PBEsol+DMFT run on silver nickel vanadium sulfide AgNi2VS4 (P-42m) finished: max. long-lived d moment (PM state) = 0.455 μB, largest instantaneous d-electron local moment = 1.764 μB
PBEsol+DMFT run on Hf-Ti-Mn-Rh compound HfTiMnRh (P4mm), (110) facet, film 8.7 angstroms in thickness finished: max. long-lived d moment (PM state) = 2.445 μB, largest instantaneous d-electron local moment = 2.917 μB
PBEsol+DMFT run on Co-Al compound CoAl5 (P-3m1), (10-10) facet, film 12.1 angstroms in thickness finished: max. long-lived d moment (PM state) = 0.458 μB, largest instantaneous d-electron local moment = 1.426 μB, quasiparticle mass enhancement factor m*/mb = 1.312
PBEsol+DMFT run on Cr-Mn-Ni compound CrMn2Ni (P4/mmm), point defect W_Cr, 1 out of 8 finished: max. long-lived d moment (PM state) = 1.872 μB, largest instantaneous d-electron local moment = 2.674 μB
PBEsol+DMFT run on TaCo2Al (Fm-3m) finished: max. long-lived d moment (PM state) = 0.500 μB, largest instantaneous d-electron local moment = 1.457 μB
PBEsol+DMFT run on copper iron selenide Cu3FeSe4 (P-43m) finished: max. long-lived d moment (PM state) = 2.417 μB, largest instantaneous d-electron local moment = 2.740 μB
PBEsol+DMFT run on B-vanadium pentoxide (C2/c) finished: max. long-lived d moment (PM state) = 0.000 μB, largest instantaneous d-electron local moment = 1.462 μB
PBEsol+DMFT run on MnNiZn6 (P4/mmm), neutral Mn vacancy, 32-atom cell finished: max. long-lived d moment (PM state) = 2.791 μB, largest instantaneous d-electron local moment = 3.049 μB
PBEsol+DMFT run on manganese platinum oxide MnPt3O6 (Cmmm), point defect O_i⁰, supercell size: 30 atoms (remark: not the ground state) finished: max. long-lived d moment (PM state) = 4.824 μB, largest instantaneous d-electron local moment = 4.842 μB
PBEsol+DMFT run on magnesium vanadium oxide MgV4O10 (Amm2), point defect W_V (9-fold site), 1 out of 12 finished: max. long-lived d moment (PM state) = 1.023 μB, largest instantaneous d-electron local moment = 1.617 μB
PBEsol+DMFT run on Cr-Ir compound CrIr4, slab cut parallel to the (110) plane, ~8 Å thick ({210} of the parent cubic lattice), outermost Ir replaced by Au finished: max. long-lived d moment (PM state) = 1.738 μB, largest instantaneous d-electron local moment = 2.644 μB, quasiparticle mass enhancement factor m*/mb = 1.980
PBEsol+DMFT run on calcium iridium platinum silicide Ca2Ir3PtSi4 (C222), point defect Fe_Ir (4-fold site), 1 out of 9 finished: max. long-lived d moment (PM state) = 0.427 μB, largest instantaneous d-electron local moment = 1.753 μB
PBEsol+DMFT run on CrRu5Al4 (P4/mmm), (110) surface, 6.3 Å film finished: max. long-lived d moment (PM state) = 2.767 μB, largest instantaneous d-electron local moment = 3.237 μB
PBEsol+DMFT run on full-Heusler CrCo2Ga finished: max. long-lived d moment (PM state) = 2.336 μB, largest instantaneous d-electron local moment = 2.895 μB
PBEsol+DMFT run on Lu2Cr2CSi2 (Fmmm) finished: max. long-lived d moment (PM state) = 0.432 μB, largest instantaneous d-electron local moment = 1.943 μB, quasiparticle mass enhancement factor m*/mb = 1.296
PBEsol+DMFT run on strontium vanadium oxide SrV3O7 (Pmmn) finished: max. long-lived d moment (PM state) = 1.017 μB, largest instantaneous d-electron local moment = 1.601 μB